DFT results

isolated Mn adatom on W(110) | r²SCAN+rVV10 | distance to the closest W atom at the transition state for the easiest surface hop: 2.58 Å | height above the topmost atom of the clean surface at the saddle point of the lowest-barrier hop: 2.15 Å | Bader charge at the transition state of the lowest-barrier hop: 0.33 e | unsigned Hirshfeld spin moment of the adatom in the transition state for the easiest hop: 4.37 μB